reaction of Al(N(CH3)2)3* with TaF5* to form Al(N(CH3)2)3F* and TaF4* on Al-terminated Al3Ta(110) by RPBE//rev-vdW-DF2 (remark: the barrier may be too low, as DFT didn't follow the whole path) -> activation barrier from the separately adsorbed reactants 0.74 eV
an adlayer of RhCp on Si-terminated MnP-type RhSi(011) (axes b < a < c), 1.58 nm² cell by rev-vdW-DF2 (remark: the surface itself rearranges; a forced packing, past saturation) -> work function (5.1 per nm²) 4.71 eV, mean Bader charge per adsorbate (5.1 per nm²) -0.35 e
reaction ReO2Br(g) + e⁻ → ReOBr⁺(g) + O(g) + 2e⁻ by CCSD(T)//ωB97X-D3(BJ) (remark: not checked against measurements; some of this molecule's thresholds have a large triples correction) -> thermochemical threshold energy at 0 K 15.66 eV
θ-CuAl2 (101)[010] symmetric tilt grain boundary with Al replacing Cu, 1.08 solute atoms/nm² by RPBE (remark: not checked against measurements; a lower structure of the clean boundary exists; the solute's site lies off the boundary plane) -> segregation energy from the same sort of site in bulk CuAl2 (negative if bound) (most stable site) -0.01 eV
gas-phase dissociative electron attachment e⁻ + AsEt2 → AsEt⁻ + C2H5 by B2GP-PLYP-D3(BJ)//ωB97X-D3(BJ) (remark: not checked against measurements) -> thermochemical threshold energy at 0 K 1.63 eV
Si, interstitial Sc (Sc_i), spin magnetic moments of 2 and 3 μB in charge states +1 and 0, respectively by DFT-r2SCAN (remark: the spin is unsure; this method missed its lab check) -> transition level above valence band (+1/0) 0.60 eV, transition level below conduction band (+1/0) 0.18 eV [expt.: Si (Fd-3m): defect level below the conduction band = 0.21 eV (for Sc, donor, interstitial, DLTS)]
the aqueous half-reaction [MoOF2(OH)2]⁻ + H2O + e⁻ ⇌ [MoF2(OH)4]²⁻ by ωB97M-V/SMD//B3LYP-D4 with no outer waters and a literature proton hydration energy (remark: this method missed its lab check; the method's mean absolute error on like measurements is 0.49 V) -> standard reduction potential vs SHE -1.09 V
thermal ALD of CoSi2 on Si-terminated CoSi2(111) from Co(CH2CHCH2)(CO)3, then SiHCl3, then H2, doses: 10 Pa for 2 s then 100 Pa for 10 s then 100 Pa for 10 s, with 5 s purges by a mean-field microkinetic model on r2SCAN+rVV10//rev-vdW-DF2 (worse than guessing on published processes) (remark: this model missed its lab check; growth from the precursor alone may be false; the model has no sink for the precursor's carbon, so any that stays limits growth; saturation is unsure, as dense layers rebuild the surface; no growth of CoSi2, with solid C favoured; that may be false, as this functional puts deposition too far uphill; not yet steady) -> net Co growth per cycle (100 °C) 0.00 atoms/nm², net Si growth per cycle (100 °C) 0.012 atoms/nm²
amorphous Ga-Zn-O with Ga:Zn = 1:1, O atom (bonded to 2 Ga and 1 Zn; 2.65 Å from the defect) at an O vacancy (charge +2; the missing O was bonded to 1 Ga and 2 Zn; nearest metals Ga at 1.8 Å, Zn at 2.1 Å, Zn at 2.2 Å, Ga at 3.2 Å and Zn at 3.5 Å) by DFT-r2SCAN (remark: such values missed their lab check; a learned potential made the glass) -> quadrupole coupling C_Q of ¹⁷O 5.02 MHz, field-gradient asymmetry η 0.17
cluster of 6 Ir atoms on the bare (010) surface of α-MoO3, lowest-energy structure found, unreacted with the surface by r2SCAN+rVV10 (remark: this method missed its lab check) -> binding energy per atom against isolated adatoms (positive if bound) 0.75 eV, energy to detach one atom as an isolated adatom 0.78 eV, energy per atom relative to the bulk metal 2.53 eV, binding energy per atom against free atoms (positive if bound) 5.05 eV, energy to split into adsorbed clusters of 3 and 3 atoms 1.93 eV
a-InGaZnO4 at a low density of 4.75 g/cm³, O atom (bonded to 1 In, 2 Ga and 1 Zn at 1.84 to 2.35 Å), pristine, quenched model 6 by LAK on r2SCAN geometries (remark: such values missed their lab check; a learned potential made the glass) -> quadrupole coupling C_Q of ¹⁷O -3.34 MHz
the reaction CH2CCHCHCHCHCC* → CH2CCHCH* + CHCHCC* on Si-terminated PtSi(011) (axes b < a < c) by rev-vdW-DF2 (remark: a much lower path may exist) -> C-C distance in the transition state (breaking bond) 2.08 Å, magnitude of the transition state's imaginary frequency (rigid slab) 421 cm-1, net Bader charge on the adsorbate in the transition state -2.73 e, zero-point correction to the forward barrier -0.08 eV
methylated amorphous SiO2 as a model for SiOCH, with 2.8 Si–CH3 nm⁻² and 1.4 OH nm⁻², reaction O-H* + Ru(dmpd)2 → O-Ru(dmpd)* + Hdmpd (Ru(dmpd)2 = bis(2,4-dimethylpentadienyl)ruthenium) at a full inhibitor layer of acetic acid (bound by AcOH + OH* → C2H3O2* + H2O; 0.7 per nm²), A = 1.45 nm², P = 10 Pa by transition-state theory on rev-vdW-DF2//r2SCAN+rVV10 (remark: not checked against measurements; a higher saddle may lie on the way; from a constrained structure, not a true saddle; one patch of a glass that a learned potential made; the slab may have a lower form; the true top may be higher; with estimated vibrations) -> log10 of the net rate per site in s⁻¹, ignoring competing reactions (150 °C) -25.8, log10 of the net rate per site in s⁻¹, ignoring competing reactions (250 °C) -21.0, log10 of the net rate per site in s⁻¹, ignoring competing reactions (350 °C) -17.8
two-atom system of uncharged As and W in free space, lowest-energy state found, with respect to the isolated atoms by scalar-relativistic Hartree-Fock (remark: not checked against measurements; lacks spin-orbit coupling, which matters here) -> interaction energy (1 Å apart) 192.5 eV, interaction energy (1.1 Å apart) 124.6 eV, interaction energy (1.2 Å apart) 81.93 eV, interaction energy (1.3 Å apart) 53.62 eV, interaction energy (1.4 Å apart) 35.31 eV, interaction energy (1.5 Å apart) 22.96 eV
anatase TiO2 (001), hydroxylated with 4.7 terminal OH per nm², at a HF coverage of 4.7 per nm², removal of one surface atom as H2O(g), cell area 1.28 nm² by HSE06//r2SCAN+rVV10 (remark: not checked against measurements; a rebuilt layer, which a real surface needn't reach; an upper bound) -> removal energy (at the easiest site found, with any ligands taken from the surface) 0.78 eV
transition state of the gas-phase reaction HfCpCl3 + Si(OCH3)(OSiH3)3 → Hf(OSi(OSiH3)3)Cl3 + cyclo[CH(CH3)CHCHCHCH], singlet path; second reactant: a molecular model of a methoxy group; surface modeled: silica by ωB97X-D3(BJ) (remark: another of the model's groups binds in the highest saddle, which may lie too low) -> C-C distance (forming bond) 2.37 Å, C-C Mayer bond order (forming bond) 0.30
two-atom system of uncharged O and Te in free space, best candidate found for the electronic ground state by scalar-relativistic r2SCAN -> highest occupied orbital energy (0.5 Å apart) -3.65 eV, highest occupied orbital energy (0.6 Å apart) -3.23 eV, highest occupied orbital energy (0.7 Å apart) -4.13 eV, highest occupied orbital energy (0.8 Å apart) -4.34 eV, highest occupied orbital energy (0.9 Å apart) -3.87 eV, highest occupied orbital energy (1 Å apart) -4.90 eV
amorphous In-Ga oxide (In:Ga = 3:1), In atom (bonded to 6 O; 3.25 Å from the defect) at an O vacancy holding two H (charge +2; as one H on metal and a hydroxyl; the missing O was bonded to 2 In and 2 Ga; nearest metals Ga at 2.0 Å, In at 2.2 Å, Ga at 2.2 Å, In at 2.7 Å and Ga at 3.4 Å) by DFT-r2SCAN (remark: such values missed their lab check, which had only other elements; a learned potential made the glass) -> quadrupole coupling C_Q of ¹¹⁵In 115 MHz, field-gradient asymmetry η 0.33
vapor-phase conversion of WO2Cl2 and CO to WOCl2 and CO2 via oxygen transfer by PBE0-D3(BJ)//ωB97X-D3(BJ) (remark: the same calculation in ωB97M-V missed its lab check on activation energies; the saddle lies below the separated products; strong spin-orbit coupling is left out) -> activation enthalpy at 298 K (from separated reactants, singlet path) 80.2 kJ/mol
Gd-substituted wurtzite AlN (33.3% cation-site substitution), (0001) film, biaxial strain ε = +1%, one quasi-random cation arrangement in an Al32Gd16N48 cell by DFT-PBEsol (remark: the same calculation in HSE06 missed its lab check; 4f levels left out) -> computed band gap (counting any defect levels) 2.4 eV
O interstitial in amorphous In-Ga-O (In:Ga = 1:2), site that forms a peroxide in charge state 0, with one O bonded to Ga at 1.97 and 1.99 Å and the other to Ga at 2.13 Å and In at 2.23 Å by DD-PBE0 (remark: a learned potential made the glass; not checked against measurements, and a related check on crystals missed; one site in one model) -> transition level below conduction band (0/-2) 1.43 eV, transition level above valence band (0/-2) 2.57 eV
free-standing (-111) slab of monoclinic (P21/c) ZrO2 with 5 cation layers, clean film held at +1.5% biaxial lattice strain by r2SCAN+rVV10 (remark: not checked against measurements) -> effective coordination number in cation layer 1 (counted from the surface, mean of both faces) 5.7, effective coordination number in cation layer 2 (counted from the surface, mean of both faces) 6.7, effective coordination number in cation layer 3 (counted from the surface, mean of both faces) 6.7
post-reaction complex for the gas-phase ligand metathesis ReCl5 + Si2H6 → ReHCl4 + SiH3SiH2Cl, S = 1 by r2SCAN-D4//ωB97X-D3(BJ) (remark: not checked against measurements; strong spin-orbit coupling is left out) -> enthalpy at 298 K relative to the separated reactants -46.9 kJ/mol
reaction Ru(acac)* + H* → Ru* + Hacac* on Ru/Si-terminated CsCl-type RuSi(110), Hacac: acetylacetone (enol), acac: acetylacetonate by harmonic transition-state theory on optB88-vdW//rev-vdW-DF2 (remark: the same calculation in rev-vdW-DF2 missed its lab check on barriers; only an estimate, as no saddle converged) -> log10 of the forward rate constant in s⁻¹ (200 °C, per site at unit coverages) -3.9, log10 of the forward rate constant in s⁻¹ (300 °C, per site at unit coverages) -1.0, log10 of the forward rate constant in s⁻¹ (400 °C, per site at unit coverages) 1.0, log10 of the backward rate constant in s⁻¹ (300 °C, per site at unit coverages) 9.3